Calculated properties

We ran r2SCAN+SOC on the (11-20) surface of BaLa<sub>2</sub>Pt (R-3m, rhombohedral) (slab thickness = 4.2 Å) and found that its density of states within about 0.2 eV of the Fermi energy is 1.521 states/eV per atom.
We ran GGA-PBEsol on the (10-10) surface of ScMoO<sub>2</sub> (R-3m, rhombohedral) (slab thickness = 8.7 Å) (remark: doubtful: the cells may differ in a second way, such as a distortion that only some of them made, so their differences needn't come from the stated change) and found that its density of states within about 0.2 eV of the Fermi energy is 0.444 states/eV per atom.
We ran r²SCAN on the (1 0 0) surface of SrZn<sub>2</sub>Al<sub>5</sub> (Immm, orthorhombic) (slab thickness = 10.4 Å) and found that its density of states within about 0.2 eV of the Fermi energy is 0.329 states/eV per atom.
When the (1 0 0) surface of Nb<sub>3</sub>N (Pnma, orthorhombic) (slab thickness = 8.2 Å) is calculated with HSE, the density of states within about 0.2 eV of the Fermi energy is 0.363 states/eV per atom.
We ran GGA-PBEsol on the (1 1 0) surface of CeAgCd<sub>2</sub> (Fm-3m, cubic) (slab thickness = 5.0 Å) (remark: doubtful) and found that its density of states within about 0.2 eV of the Fermi energy is 2.630 states/eV per atom.
We ran GGA-PBEsol on the (1 0 0) surface of SrAgZn<sub>2</sub>In (Imm2, orthorhombic) (slab thickness = 8.6 Å) and found that its density of states within about 0.2 eV of the Fermi energy is 0.601 states/eV per atom.
When the (100) surface of HfNb2Si2 (P4/mbm) (3.4 Å film) is calculated with HISS+SOC, the density of states within about 0.2 eV of the Fermi energy is 0.909 states/eV per atom.
We ran r²SCAN on the (0001) surface of Zr<sub>3</sub>N<sub>2</sub> (R-3c, rhombohedral) (slab thickness = 5.2 Å) and found that its density of states within about 0.2 eV of the Fermi energy is 0.980 states/eV per atom.
When the (0 1 0) surface of BaIn<sub>2</sub>Ga (Amm2, orthorhombic) (slab thickness = 12.6 Å) is calculated with HSE, the density of states within about 0.2 eV of the Fermi energy is 0.369 states/eV per atom.
We ran HSE on the (0001) surface of Ta<sub>4</sub>Mo (R-3m, rhombohedral) (slab thickness = 9.4 Å) and found that its density of states within about 0.2 eV of the Fermi energy is 0.779 states/eV per atom.
We ran HSE on the (1 0 0) surface of HfNi<sub>7</sub>As<sub>2</sub> (I4/mmm, tetragonal) (slab thickness = 5.6 Å) and found that its density of states within about 0.2 eV of the Fermi energy is 0.475 states/eV per atom.
When the (1 0 1) surface of Mg<sub>2</sub>TiAu<sub>3</sub> (P4/mmm, tetragonal) (slab thickness = 12.1 Å) is calculated with HSE, the density of states within about 0.2 eV of the Fermi energy is 0.398 states/eV per atom, the spin polarisation in the vicinity of the Fermi level is 5.36 % and the highest spin moment of any atom is 1.258 μ_B.
We ran r²SCAN on the (1 1 0) surface of HfAuAg (P4/mmm, tetragonal) (slab thickness = 9.9 Å) and found that its density of states within about 0.2 eV of the Fermi energy is 0.422 states/eV per atom.
When IrNi (R-3m, rhombohedral) is calculated with PBEsol+SOC, the density of states within about 0.2 eV of the Fermi energy is 1.504 states/eV per atom.
We ran r²SCAN on the (10-10) surface of Y<sub>2</sub>GaTe (R-3m, rhombohedral) (slab thickness = 9.3 Å) and found that its density of states within about 0.2 eV of the Fermi energy is 0.837 states/eV per atom.
We ran HSEsol on the (11-20) surface of La<sub>6</sub>RhCo<sub>2</sub> (P-31m, trigonal) (slab thickness = 13.9 Å) and found that its density of states within about 0.2 eV of the Fermi energy is 0.785 states/eV per atom.